First-principles data

When KMnVTe$_{3}$ [P2$_{1}$/m] is calculated with r2SCAN+rVV10, the m$_{e}$*[010] is 5.7 m_e and the electron mass 2° off the c-axis is 25 m_e.
We ran r²SCAN on CaBi$_{2}$Ta$_{2}$O$_{9}$ [C2/m] and found that its occupation n_6s per Bi atom is 1.8, its barycentre of the filled part of the Bi 6s band referenced to the valence band edge E$_{v}$ is -8.30 eV, its occupation n_6p per Bi atom is 1.3, its barycentre of the filled part of the Bi 6p band referenced to the valence band edge E$_{v}$ is -3.36 eV, its occupation n_5d per Ta atom is 2.3 and its barycentre of the filled part of the Ta 5d band referenced to the valence band edge E$_{v}$ is -4.02 eV.
When Ca$_{3}$La$_{2}$Pt$_{4}$ [P2$_{1}$/c] is calculated with r²SCAN, the calculated E$_{g}$ is 0.0 eV.
We ran r²SCAN on LaRh$_{2}$Bi$_{2}$ [P4/nmm] and found that its density of states at the Fermi level with spin-orbit coupling is 0.61 per eV per atom.
We ran r²SCAN on Ga4Sb2O9 [Pbam] and found that its shortest Ga–O bond length is 1.79 Å and its shortest Sb–O bond length is 2.01 Å.
When AgMoTeO$_{6}$ [P-31c] is calculated with r²SCAN, the hydrostatic pressure coefficient of the energy gap is -9.0 meV/GPa, the calculated slope of E$_{g}$ versus the natural logarithm of volume is 0.51 eV, the calculated direct-gap volume deformation potential a$_{V}$ is 0.38 eV, the relative change in magnetic moment per unit volumetric strain, (dM/M)/(dV/V) is -0.08 and the hydrostatic bulk modulus is 56.8 GPa.
We ran r2SCAN+rVV10 on TlInICl [R3m] and found that its hole effective mass in the ab plane is 0.48 m_e and its hole effective mass along c is 0.21 m_e.
When Zn4KAs3 [R-3m] is calculated with r²SCAN, the bandgap (r2SCAN, SOC not included) is 0.34 eV.
We ran r2SCAN+rVV10 on Ba$_{2}$SiP$_{2}$ [P2$_{1}$/c] and found that its elastic constant C$_{44}$ is 22.6 GPa, its elastic constant C$_{55}$ is 24.9 GPa, its elastic constant C$_{66}$ is 31.1 GPa, its elastic constant C$_{15}$ is 9.0 GPa, its elastic constant C$_{25}$ is -8.1 GPa and its elastic constant C$_{35}$ is 8.9 GPa.
We ran r2SCAN+rVV10 on Ca$_{6}$Sn$_{2}$NSe [Fm-3m] and found that its occupation n_5s per Sn atom is 1.7, its occupied Sn 5s band center relative to the Fermi level is -6.27 eV, its occupation n_5p per Sn atom is 4.2, its occupied Sn 5p band center relative to the Fermi level is -0.74 eV, its occupation n_2p per N atom is 4.9 and its occupied N 2p band center relative to the Fermi level is -2.22 eV.
We ran r²SCAN on YSe [P63/mmc] and found that its unscreened intraband plasma energy is 2.71 eV, its lowest bare plasma energy over all polarisations is 2.00 eV, its lowest plasmon energy is 2.91 eV, its width of the transparency window above the plasmon is 0.00 eV, its plasmonic quality factor −ε$_{1}$/ε$_{2}$ at 633 nm is 0.96 and its α$_{s}$ (opaque sample) is 39 %.
When Tl$_{2}$NiInF$_{6}$ [Fm-3m] is calculated with r2SCAN+U, the average Bader volume of Tl is 26.5 Å^3, the average Bader volume of Ni is 8.8 Å^3, the average Bader volume of In is 14.6 Å^3 and the average Bader volume of F is 13.4 Å^3.
We ran r2SCAN+rVV10 on Y$_{6}$PtAs$_{2}$Te$_{3}$ [C2/m] and found that its occupation n_4d per Y atom is 2.0, its occupation n_5d per Pt atom is 9.0, its occupied Pt 5d band center relative to the Fermi level is -3.70 eV, its occupation n_4s per As atom is 1.5, its occupied As 4s band center relative to the Fermi level is -11.22 eV and its occupation n_4p per As atom is 4.0.
We ran r²SCAN on HfFeAs [Pnma] and found that its average Bader volume of Hf is 14.1 Å^3, its average Bader volume of Fe is 12.9 Å^3 and its average Bader volume of As is 19.6 Å^3.
We ran r²SCAN on Zr$_{6}$Os$_{7}$Ga$_{16}$ [Fm-3m] and found that its reflectance at a wavelength of 450 nm is 41 %, its reflectance at a wavelength of 550 nm is 56 %, its reflectance at a wavelength of 633 nm is 59 % and its reflectance at a wavelength of 650 nm is 59 %.
When ZnNi$_{2}$TeO$_{6}$ [Pnnm] is calculated with r2SCAN+U, the elastic constant C$_{11}$ is 297 GPa, the elastic constant C$_{12}$ is 134 GPa, the elastic constant C$_{13}$ is 111 GPa, the elastic constant C$_{22}$ is 326 GPa, the elastic constant C$_{23}$ is 104 GPa and the elastic constant C$_{33}$ is 226 GPa.
We ran r²SCAN on ScHfFeRu [P4mm] and found that its occupation n_3d per Sc atom is 1.9, its occupied Sc 3d band center relative to the Fermi level is -1.78 eV, its occupation n_5d per Hf atom is 3.1, its occupied Hf 5d band center relative to the Fermi level is -2.42 eV, its occupation n_3d per Fe atom is 6.8 and its occupied Fe 3d band center relative to the Fermi level is -1.90 eV.
We ran r2SCAN+rVV10 on C4H5N3O2 [P21/c] and found that its electron band mass is 2.90 m_e.
We ran r2SCAN+U on Li$_{2}$MnSnO$_{4}$ [I-4m2] and found that its E$_{hull}$ is 25 meV per atom, its ρ is 5.02 g/cm^3 and its E$_{form}$ (SOC) is -2.066 eV per atom.
When Ti3VS4 [P2/m] is calculated with r²SCAN, the average Bader charge of Ti is 1.48 e, the average Bader charge of V is 1.27 e and the average Bader charge of S is -1.42 e.
When Mn$_{2}$RhIr [I4/mmm] is calculated with r²SCAN, the shear modulus μ is 125 GPa, the Young's modulus of elasticity is 309 GPa, the ν is 0.24, the ρ is 12.4 g/cm^3, the hydrostatic bulk modulus is 198 GPa and the elastic anisotropy index Aᵁ is 0.83.
When KRaP [Pnma] is calculated with r2SCAN+rVV10, the V$_{zz}$ at the K nucleus is -0.78 ×10²¹ V/m², the electric field gradient asymmetry η at the potassium nucleus is 0.66, the unsigned quadrupole coupling constant (QCC) of K is 1.13 MHz, the position of the highest-frequency peak in the potassium NQR spectrum is 0.607 MHz, the V$_{zz}$ at the Ra nucleus is 7.20 ×10²¹ V/m² and the electric field gradient asymmetry η at the radium nucleus is 0.36.
When Ca$_{4}$PtGa [C2/c] is calculated with r²SCAN, the magnetic moment is 0.0 Bohr magnetons per atom.
When YAu [Cmcm] is calculated with r²SCAN, the compression modulus is 90 GPa.